First-principles data

Rb$_{2}$KPuF$_{6}$ in P2$_{1}$/c, no. 14 / r2SCAN+U / distance between the nearest plutonium and fluorine atoms 2.28 Å / distance between the nearest potassium and fluorine atoms 2.59 Å / distance between the nearest rubidium and fluorine atoms 2.80 Å
Bi$_{2}$CoO$_{6}$ in Pnnm, no. 58 / r2SCAN+U / calculated band gap with SOC 0.00 eV
Na3Sc2IrO6 in C2/m, 193Ir Mössbauer spectrum / r2SCAN / chemical isomer shift of Ir relative to iridium metal -2.23 mm/s
Gd(SH)2Cl in P21/m / r2SCAN+rVV10 / distance between the nearest hydrogen and sulfur atoms 1.34 Å / distance between the nearest gadolinium and chlorine atoms 2.87 Å
LiBiBr$_{4}$ in C2/m, no. 12 / r2SCAN+rVV10 / number of electrons in occupied 6s states per Bi atom 2.0 / VBM-referenced center of mass of the occupied Bi 6s partial DOS -9.48 eV / number of electrons in occupied 6p states per Bi atom 2.0 / number of electrons in occupied 4p states per Br atom 5.4 / VBM-referenced center of mass of the occupied Br 4p partial DOS -1.59 eV
Rb$_{2}$S$_{5}$ in P2$_{1}$2$_{1}$2$_{1}$, no. 19 / r2SCAN+rVV10 / hole effective mass along the a axis 3.9 m₀ / hole effective mass along b 4.9 m₀ / m$_{h}$* along c 35 m₀
SrMg$_{4}$Pd$_{2}$ in P4$_{2}$/mnm, no. 136 / r2SCAN / Bader volume averaged over Sr sites 20.5 Å³ / Bader volume averaged over Mg sites 9.1 Å³ / Bader volume averaged over Pd sites 48.1 Å³
V$_{6}$MoGe in Cmmm, no. 65 / r2SCAN / ω$_{p}$ 3.73 eV / rms Fermi velocity ⟨v_F²⟩^(1/2) 2.85 ×10⁵ m/s / interconnect figure of merit ρλ 11.0 ×10⁻¹⁶ Ω m² / minimum plasma frequency 2.63 eV / maximum Drude plasma frequency 4.42 eV / ρ$_{0λ}$ along the best axis 7.66 ×10⁻¹⁶ Ω m²
Pd$_{12}$AuB$_{4}$ in Im$\bar{3}$, no. 204 / r2SCAN / Bader volume averaged over Pd sites 16.1 Å³ / Bader volume averaged over Au sites 17.5 Å³ / Bader volume averaged over B sites 6.2 Å³
WFeB$_{2}$ in Amm2, no. 38 / r2SCAN / elastic constant C$_{11}$ 508 GPa / elastic constant C$_{12}$ 111 GPa / elastic constant C$_{13}$ 212 GPa / elastic constant C$_{22}$ 425 GPa / elastic constant C$_{23}$ 248 GPa / elastic constant C$_{33}$ 524 GPa
Zn3(AsO4)2·4H2O in P-1 / r2SCAN / elastic constant C$_{11}$ 75.6 GPa / elastic constant C$_{12}$ 22.7 GPa / elastic constant C$_{13}$ 42.4 GPa / elastic constant C$_{22}$ 114 GPa / elastic constant C$_{23}$ 37.9 GPa / elastic constant C$_{33}$ 124 GPa
BaH$_{2}$Br$_{4}$ in Fdd2, no. 43 / r2SCAN+rVV10 / average partial charge on barium by Bader partitioning 1.59 e / average partial charge on hydrogen by Bader partitioning 0.27 e / average partial charge on bromine by Bader partitioning -0.53 e
RaAgAmS$_{3}$ in C2/m, no. 12 / r2SCAN+rVV10 / principal EFG component V$_{zz}$ at the Ag site -4.80 ×10²¹ V/m² / η of the EFG at Ag 0.34 / principal EFG component V$_{zz}$ at the Ra site 7.30 ×10²¹ V/m² / η of the EFG at Ra 0.80
Ir2Zn11 in I-43m, 193Ir Mössbauer spectrum / r2SCAN / chemical isomer shift of Ir relative to iridium metal -0.73 mm/s
Sr2TeO5 in Cmcm / HSE06 / calculated band-gap energy 3.95 eV
sodalite-type Li$_{4}$Be$_{3}$(AsO$_{4}$)$_{3}$Cl / HSE06 / calculated band-gap energy 6.60 eV
Zr$_{3}$O$_{3}$N$_{2}$ in Cmc2$_{1}$, no. 36 / r2SCAN / distance between the nearest zirconium and nitrogen atoms 2.05 Å / distance between the nearest zirconium and oxygen atoms 2.05 Å
Sc$_{3}$Pd$_{4}$Zn$_{4}$ in Immm, no. 71 / r2SCAN / DOS(E$_{F}$) 0.51 per eV per atom
Pd3SnO6 in Cmmm / r2SCAN / N(E$_{F}$) with SOC 0.34 per eV per atom
La$_{2}$Zn$_{5}$Ga$_{3}$ in Ibam, no. 72 / r2SCAN / unscreened Drude plasma frequency ħω_p 4.35 eV / minimum unscreened ħω_p over polarizations 4.22 eV / energy of the lowest plasmon mode 13.16 eV / opaque-surface solar absorptance α$_{sol}$ 40 % / visible transmittance T$_{vis}$ at a film thickness of 10 nm 21 % / spectral width of the indefinite-permittivity range 0.00 eV
RbMgAsCl$_{6}$ in P312, no. 149 / r2SCAN+rVV10 / VBM-referenced center of mass of the occupied Cl 3p partial DOS -1.98 eV
Mn$_{2}$Pd$_{2}$Au$_{3}$ in C2/m, no. 12 / r2SCAN / principal EFG component V$_{zz}$ at the Mn site 0.64 ×10²¹ V/m² / η of the EFG at Mn 0.48 / magnitude of the Mn quadrupole coupling constant 5.10 MHz / highest-frequency Mn NQR line 1.47 MHz / principal EFG component V$_{zz}$ at the Pd site 2.64 ×10²¹ V/m² / η of the EFG at Pd 0.69
Y$_{3}$AgAl$_{3}$Sn$_{2}$ in P$\bar{6}$2m, no. 189 / r2SCAN / absorptive part of the interband relative permittivity at 3 eV 16 / absorptive part of the interband relative permittivity at 5 eV 6.6
CaPd2F11 in I4/mcm / r2SCAN / distance between the nearest palladium and fluorine atoms 1.82 Å / distance between the nearest calcium and fluorine atoms 2.38 Å
C10H16Ga2 in P21/c / r2SCAN+rVV10 / effective mass of holes at 3° to the bc-plane normal 1.7 m₀ / hole effective mass along b 13 m₀ / hole effective mass m$_{h}$* at 3° from [001] 16 m₀
HfAu$_{2}$Zn in P4/mmm, no. 123 / r2SCAN / magnitude of the Zn quadrupole coupling constant 0.640 MHz / highest-frequency Zn NQR line 0.192 MHz
In$_{3}$Ga$_{9}$Al$_{2}$ in Immm, no. 71 / r2SCAN / spectral width of the indefinite-permittivity range 0.00 eV / mean ε2 over 800–2500 nm (interband only, no Drude term) 119
Y2IrPd in P4/mmm / r2SCAN (remark: elastically unstable) / ρ 9.55 g cm⁻³
LaY$_{2}$Fe$_{9}$ in R$\bar{3}$m, no. 166 / r2SCAN / net magnetic moment μ 1.62 μ_B/atom
Y8BiSb5 in I-4 / r2SCAN+rVV10 / elastic constant C$_{11}$ 132 GPa / elastic constant C$_{12}$ 37.4 GPa / elastic constant C$_{13}$ 36.6 GPa / elastic constant C$_{33}$ 133 GPa / elastic constant C$_{44}$ 28.9 GPa / elastic constant C$_{66}$ 28.1 GPa
Rh5Pt6Cu in Immm / r2SCAN / site-resolved magnetic moment (Cu) 0.09 Bohr magnetons
SrCaO2 in P4/mmm / HSE06 / calculated band-gap energy 4.94 eV